Simulation summary

* Cu solute at the Σ9(221)[11̄0] STGB in fcc Al, substituting for Al 0.6 Å from the boundary plane, one solute atom per 0.96 nm²: r2SCAN meta-GGA (remark: this method missed its lab check) energy of the segregated solute minus that of the solute on a substitutional site in bulk Al -0.21 eV